First-principles data

V<sub>2</sub>SBr<sub>4</sub> [C2/c]
functional: r2SCAN+U+rVV10
E<sub>form</sub>: -0.95 eV/atom

Cs5I4Br [P4/m]
functional: r2SCAN+rVV10
net magnetization: 0.00 Bohr magnetons per atom

LiCoFeO<sub>3</sub> [C2/m], start: HSE06
functional: G0W0 from HSE06
QP energy gap E<sub>g</sub> from HSE06-based G0W0: 3.12 eV
minimum direct quasiparticle gap within a single spin channel (G_0W_0, HSE06 starting point): 3.69 eV
spin splitting of the conduction band edge (HSE06+G0W0): 1.77 eV
splitting between majority- and minority-spin valence band edges in HSE06-based G0W0: 0.53 eV

Li3SiBO5 [P21]
functional: r2SCAN
density ρ: 2.72 g/cm3
ΔE vs. competing phases: 39 meV per atom
atomisation energy per atom: 5.61 eV/atom

Ba<sub>2</sub>Mg<sub>2</sub>TiN<sub>4</sub> [P4<sub>2</sub>/mcm]
functional: r2SCAN+rVV10
mean atomic volume: 16.8 Å³/atom

Rb2Ba4S5 [P2/m]
functional: r2SCAN+rVV10
mean atomic volume: 36.7 Å³/atom

BeCr<sub>2</sub>TiO<sub>6</sub> [R3]
functional: r2SCAN+U
density ρ: 4.47 g/cm3

TiVFeSb [F-43m]
functional: r2SCAN
mean atomic volume: 15.3 Å³/atom

TlInO<sub>2</sub> [P6<sub>3</sub>/mmc]
functional: r2SCAN
density ρ: 9.46 g/cm3
ΔE vs. competing phases: 55 meV per atom

Cu<sub>2</sub>FeNbS<sub>4</sub> [P-42m]
functional: PBE
maximum local magnetic moment: 2.65 μB
volume magnetization μ<sub>0M</sub>: 0.00 T
energetic preference for ferromagnetism over the lowest-lying alternative ordering: -25 meV per magnetic atom

Fe<sub>3</sub>Ni<sub>3</sub>Al<sub>2</sub>Si<sub>12</sub> [Imm2]
functional: r2SCAN
net magnetization: 0.00 Bohr magnetons per atom

Na<sub>3</sub>Tc<sub>2</sub>PdAs<sub>3</sub> [P2<sub>1</sub>/m]
functional: r2SCAN
remark: the magnetic order is undecided
energetic preference for ferromagnetism over the lowest-lying alternative ordering: 1 meV per magnetic atom